Calculated properties

When Ag1 Ba1 Ga3 in I4mm (+1.12% shear strain between [001] and [100]) is calculated with r2SCAN, the ⟨dNN⟩ is 2.832 Å, the distance from gallium to the closest atom in its first coordination shell is 2.669 Å and the longest Ga–neighbour distance in the first coordination sphere is 2.712 Å.
When Cu2InGa4 in C2/m (+3% biaxial strain in the (100) plane, other dimensions held) is calculated with r2SCAN, the ⟨dNN⟩ is 2.570 Å, the distance from gallium to the closest atom in its first coordination shell is 2.506 Å and the longest Ga–neighbour distance in the first coordination sphere is 3.200 Å.
We ran PBEsol on ZrMoWO8 in Cm (+1.5% uniaxial strain along [010], other dimensions held) and found that its ⟨dNN⟩ is 1.812 Å, its distance from oxygen to the closest atom in its first coordination shell is 1.760 Å and its longest O–neighbour distance in the first coordination sphere is 1.823 Å.
We ran r2SCAN on SnO2 (tin dioxide) in Fd-3m (+4.5% shear strain between [110] and [001]) and found that its ⟨dNN⟩ is 2.093 Å, its distance from tin to the closest atom in its first coordination shell is 2.083 Å and its longest Sn–neighbour distance in the first coordination sphere is 2.120 Å.